Calculated properties

crystal & space group & system & functional & remark & result \\
\hline
2H-MoS₂ (P63/mmc) with a substitutional Sn_Mo density of 7.7×10²⁰ cm⁻³ (4.17% of the Mo sublattice) & - & bulk layered crystal, periodic array of neutral dopants, at the undoped r2SCAN+rVV10 lattice, site symmetry mm2, no spin-orbit coupling & TASK on r2SCAN+rVV10 geometries & not checked against measurements; another form is close in energy, and other methods may prefer it; its carriers are neither clearly free nor bound & conduction-band shift ΔEc relative to the undoped crystal, aligned at the host cores 0.003 eV; unfolded spectral weight of the conduction band minimum 87 %; Sn character at the bottom of the conduction band 1.3 %; CBM spin splitting (minority − majority) 0.086 eV \\
F on O's site in amorphous In-Ga-Zn oxide (In:Ga:Zn = 5:1:3) & - & at an O site originally bonded to Zn at 1.99 Å, In at 2.08 Å, Zn at 2.12 Å, In at 2.19 Å & r2SCAN & a learned potential made the glass; not checked against measurements; one site in one model; one of its charges may have a lower form; may include the glass's own relaxation; in a larger cell the conduction band may take its electrons & transition level ε(-/+) measured down from the CBM -0.97 eV \\
free-standing (101̄0) film of hexagonal La₂O₃, space group P-3m1, 8 cation layers thick & - & indexed on a 3.9 × 3.9 × 6.1 Å cell, bare & r2SCAN+rVV10 & not checked against measurements & effective CN in cation plane 7, counted from the surface of higher vacuum energy 6.0; effective CN in cation plane 8, counted from the surface of higher vacuum energy 4.6 \\
scandium-doped GaAs (F-43m) with a dopant concentration of 3.4×10²⁰ atoms/cm³ (1.56% of the gallium replaced) & - & periodic array of neutral dopants, at the undoped r2SCAN lattice, no spin-orbit coupling & TASK on r2SCAN geometries & not checked against measurements & ΔEV on doping (host-core aligned) -0.035 eV; spectral weight PKm(k) of the valence band edge state 98 %; projection of the VBM state onto Sc 1.5 %; conduction-band shift ΔEc relative to the undoped crystal, aligned at the host cores 0.022 eV; unfolded spectral weight of the conduction band minimum 95 %; Sc character at the bottom of the conduction band 0.0 % \\
rutile TiO2 & P42/mnm & Ru on Ti's site, net spin 1 μB at charge +3 and 2 μB at charge +2 & HISS & depends on the cell's size; such values missed their lab check & Eem^vert (e⁻ capture, initial q = +3) 2.78 eV \\
a single Co adatom on Al(111) with Si in a quarter of its top layer & - & - & PBEsol & not checked against measurements; the adatom is metastable, as it's lower once it enters or rearranges the surface; it's partly embedded in the top layer; the added element's arrangement is assumed & surface migration energy by the hopping mechanism, easiest direction 1.384 eV; adatom–surface atom exchange barrier, Eex 0.024 eV \\
gaseous Si(OMe)3(dmae) & - & name: (2-dimethylaminoethoxy)trimethoxysilane & PBE0-D3(BJ)//ωB97X-D3(BJ) & not checked against measurements & vertical IE 7.93 eV; adiabatic ionization energy (AIE) 7.08 eV \\
antipolar orthorhombic (Pbca) Hf₀.₅Zr₀.₅O₂ co-doped with 12.5 cat.% Sc and 6.25 cat.% W & - & stress-free, one quasi-random Hf13Zr13Sc4W2O64 cell & HSE06 on r2SCAN+rVV10 geometries & not checked against measurements & E − E_Pca2_1 -0.4 meV per formula unit \\
hexagonal Ru (elemental ruthenium) & P6₃/mmc & randomly distributed Ge_Ru substitutional defects, 3.1 per 100 lattice sites & PBEsol & - & ρ 12.5 g cm⁻³; volumetric strain with respect to the ideal crystal with an equal number of sites (error bar of at least 0.5 percentage points) 0.2 % \\
amorphous phase of In-Ga-Zn-O with 2:1:3 cation stoichiometry & - & O atom (neighbours Zn at 1.90 Å (which has 4 O), Zn at 1.98 Å (4 O), Zn at 2.00 Å (4 O), Ga at 2.11 Å (5 O)), defect-free, quenched sample 3, 1 eV broadening, energy scale calibrated to ZnO's measured peak & r2SCAN with half a core hole & such values missed their lab check; a learned potential made the glass & oxygen K-edge XAS onset (0.25 Mb cross-section threshold) 531.87 eV; spectral centroid Ec of the oxygen K-edge absorption in the range 528 to 548 eV 539.06 eV; O K-edge NEXAFS peak position (1st of 4) 536.2 eV; absorption peak position E_peak at the O K edge (peak 2 of 4) 538.3 eV; energy of the 3rd of 4 absorption maxima at the oxygen K edge 540.1 eV; O K-edge NEXAFS peak position (4th of 4) 543.6 eV \\
β-Si3N4(0001) with 6.0 Cl and 6.0 NH per nm² & - & band of the antisymmetric Si-N stretch of NH bonded to two Si (mixed with the bend of NH bonded to two Si; 9 modes per cell), 1.5 nm² cell & PBEsol & not checked against measurements; rough, from few k-points & integrated IR absorption intensity per cell, summed over both in-plane polarisations 2900 km/mol \\
amorphous phase of In-Ga-Zn-O with 3:2:1 cation stoichiometry & - & O atom (bonded to 3 In and 1 Ga; 3.52 Å from the defect) at an O vacancy (charge 0; the missing O was bonded to 3 In; nearest metals In at 1.9 Å, In at 1.9 Å, In at 2.5 Å, In at 3.0 Å and Ga at 3.4 Å) & HSE06 on r2SCAN geometries & such values missed their lab check; a learned potential made the glass & nuclear quadrupole coupling constant C_Q of ¹⁷O -2.45 MHz \\
the aqueous cleavage of the Y-O bond of Y(OH)F(H2O)-OY(OH)2(H2O) (a cluster model of Y2O3) by HF & - & 3 further explicit waters, etchant at 1 mol/L, a path on which the metal first binds the new group & PBE0-D3(BJ)/SMD//B3LYP-D4 & this method missed its lab check; the change with temperature is unreliable; the metal has fewer neighbors than in many solids, so may react far more easily than its film; the metal may hold too few waters; ωB97M-V's barriers on metals are below measured ones; forms with a further bridge, which can be much lower, were left out & log₁₀(k_TST/s⁻¹) per bond (80 °C, [etchant] = 1 M) 9.2 \\
monoclinic HfO2 & P21/c & S on O's site next to Sn on Hf's site, charge +1, spin 1/2, on the O site with 3 Hf at a mean 2.08 Å, about C1 symmetry, nucleus: O with 3 Hf at 2.08 to 2.14 Å, 2.97 Å from the atom with the most spin & PBEsol on HSE06 geometries & this charge is never the stable one & isotropic ¹⁷O HFCC -4.88 MHz; axial component of the ¹⁷O hyperfine tensor, (A∥ − A_iso)/2 -5.09 MHz; ¹⁷O quadrupole coupling constant 1.62 MHz; N↑ − N↓ in the atom's Voronoi cell 0.035 electrons \\
amorphous In-Zn mixed oxide with a molar In-to-Zn ratio of 2:1 & - & O atom (bonded to 2 In and 2 Zn; 3.20 Å from the defect) at two interstitial H from a split H2 (charge 0; as one H on metal and a hydroxyl; the metals nearest to either H are Zn at 1.8 Å, In at 2.0 Å, Zn at 2.5 Å, In at 2.6 Å and In at 2.6 Å) & HSE06 on r2SCAN geometries & such values missed their lab check; a learned potential made the glass & nuclear quadrupole coupling constant C_Q of ¹⁷O 1.92 MHz \\
amorphous phase of In-Ga-Zn-O with 2:1:1 cation stoichiometry & - & O atom (of those within 4 Å) whose 1s level changes most at an O vacancy (charge +2) & r2SCAN ΔSCF & not checked against measurements; a learned potential made the glass; without the cell's charged background, about 0.2 eV higher per unit of positive charge; some sites aren't minima in HSE06; some sites include a lasting rearrangement of the glass & O 1s XPS binding energy shift from the oxygen average of the defect-free film, mean of the 3 sites coordinated to 3 In and 1 Ga 0.45 eV; O 1s XPS binding-energy shift from the element's average in the defect-free film (mean over the 6 sites with a bonding environment of 1 In, 1 Ga and 1 Zn) 0.33 eV \\